DFT results

At the DD-PBE0 on HSE06 geometries level, Li_Al–S_N in aluminum nitride (charge +2, spin 3/2, about C3v symmetry, nucleus: N with 4 Al at 1.87 to 1.90 Å, 2.91 Å from the atom with the most spin, mean of 6 alike) (remark: the ground state is unsure) shows a ¹⁴N isotropic hyperfine coupling constant of 0.75 MHz, a ¹⁴N anisotropic hyperfine constant b (A∥ = a + 2b) of 0.73 MHz, an e²Qq/h (¹⁴N) of 0.10 MHz and a site spin magnetisation (Voronoi-cell integration) of 0.036 electrons.
According to PBEsol on HSE06 geometries, Si on B's site next to interstitial H in BN (F-43m) (charge +1, spin 1/2, about C3v symmetry, nucleus: N with 4 B at 1.57 Å, 3.16 Å from the atom with the most spin, mean of 3 alike) (remark: this charge is never the stable one) has a ¹⁴N isotropic hyperfine coupling constant of 6.00 MHz, a ¹⁴N anisotropic hyperfine constant b (A∥ = a + 2b) of 0.17 MHz, an e²Qq/h (¹⁴N) of 0.23 MHz and a site spin magnetisation (Voronoi-cell integration) of 0.003 electrons.